[SevenNet-0 (machine-learned potential)] LiSbS2 in C2/c, #15, -0.8% uniaxial strain parallel to [010]: volume = 21.5 Å³ per atom